DFT results

[r²SCAN+D3(BJ)-ATM] orthorhombic ZnCu₂SiSe₄, point defect In_Zn, 1 of 4 replaced: substitution energy = 1.40 eV
[PBEsol] SnIr₄Sr₂Sb₃ (space group C222), point defect P_Sb (5-fold site), 1 of 9 replaced: substitution energy = -0.75 eV
[LDA] WCa₂SrN₄ (space group Pmn2₁), point defect Ag_Sr, 1 of 4 replaced (remark: doubtful: it includes the strain energy of another functional's geometry): substitution energy = 4.97 eV
[rev-vdW-DF2] TaLaGe (space group P4/nmm), point defect Ga_Ge, 1 of 8 replaced (remark: doubtful: it includes the strain energy of another functional's geometry): substitution energy = 0.77 eV
[PBEsol] Pd12In3Sn (space group P4/mmm), Ge substituting for In (site 1 of 2), 1 in 6: substitution energy = 0.18 eV
[PBEsol] Ni₃Pt₃Ge₂Si₄ (space group Pmm2), point defect As_Si (site 3 of 4), 1 of 16 replaced: substitution energy = 0.97 eV
[PBEsol] GdH2O2Cl (space group P21/m), Zr substituting for Gd, 1 in 4: substitution energy = 2.26 eV
[rVV10] ordered WSe₀.₇₅Te₁.₂₅ (space group P3m1), point defect Sb_Te (site 3 of 5), 1 of 15 replaced: substitution energy = 1.07 eV
[r²SCAN+rVV10] ordered In₀.₂₅Ga₀.₇₅As₀.₅Sb₀.₅ (space group C2), point defect Ti_In, 1 of 4 replaced (remark: doubtful: it includes the strain energy of another functional's geometry): substitution energy = 0.47 eV
[LDA] ordered Ga₀.₂₅Al₀.₇₅Sb (space group Cc), point defect Cd_Al (site 1 of 3), 1 of 12 replaced: substitution energy = 0.85 eV
[SevenNet-0 (machine-learned potential)] La2Rh4NiAs3 (space group C222), Ru substituting for Rh (site 2 of 3), 1 in 12: substitution energy = 0.55 eV
[AM05] fluorite-type In₂Au, point defect Y_Au, 1 of 8 replaced (remark: doubtful: it includes the strain energy of another functional's geometry): substitution energy = 1.46 eV
[PET-OMat-S (machine-learned potential)] Ga₃In₄N₇ (space group Cm), point defect S_N (site 6 of 7), 1 of 21 replaced: substitution energy = 0.04 eV
[BEEF-vdW] ordered In₀.₅Al₀.₅As₀.₅Sb₀.₅ (space group P3m1), point defect Sn_In (next to 1 As and 3 Sb), 1 of 8 replaced (remark: doubtful): substitution energy = 0.59 eV
[rMS-RPBEl] Si (space group Ia-3), Ti substituting for Si, 1 in 64 (remark: doubtful: it includes the strain energy of another functional's geometry): substitution energy = 1.01 eV
[HSE06] B20 NiSi (space group P2₁3), point defect Ti_Si, 1 of 16 replaced (remark: doubtful: it includes the strain energy of another functional's geometry): substitution energy = -0.83 eV
[PBEsol] ordered Cd₀.₅Hg₀.₂₅Zn₀.₂₅S (space group P4̄m2), point defect Te_S (next to 2 Cd and 2 Hg), 1 of 16 replaced: substitution energy = 0.62 eV
[r2SCAN] rock-salt PbSe (space group Fm-3m), Zn substituting for Pb, 1 in 16: substitution energy = 0.47 eV
[PBEsol] Co₃FeB₄ (space group Pm), point defect Mn_Co (site 1 of 3), 1 of 12 replaced: substitution energy = 0.12 eV
[HSE06] ordered Ga₀.₆Al₀.₄P₀.₂As₀.₈ (space group P1), point defect Te_As (site 4 of 4), 1 of 12 replaced (remark: doubtful: it includes the strain energy of another functional's geometry): substitution energy = 1.44 eV
[r2SCAN] tetragonal TiPbO₃ (space group P4mm), point defect Ag_Ti, 1 of 8 replaced: substitution energy = 11.76 eV
[optB88-vdW] IrTa (space group Pmma), point defect Sb_Ta (site 1 of 2), 1 of 12 replaced (remark: doubtful: it includes the strain energy of another functional's geometry): substitution energy = 2.66 eV
[MACE-MPA-0 (machine-learned potential)] InSeO₃F (space group P2₁/m), point defect P_O (2-fold site), 1 of 12 replaced: substitution energy = 4.28 eV
[SCAN+rVV10] 6R-TaSe2 (space group R3m), P substituting for Se (site 1 of 4), 1 in 16: substitution energy = 0.80 eV